Within MS2, Sr4MoFe3O12 in #123 (remark: doubtful: it includes the strain energy of another functional's geometry) is found to have a formation energy from the elements of -2.34 eV atom⁻¹.

Within PET-OMat-S (machine-learned potential), LaAg2 in #191 is found to have a cell volume per atom of 24.9 Å^3/atom.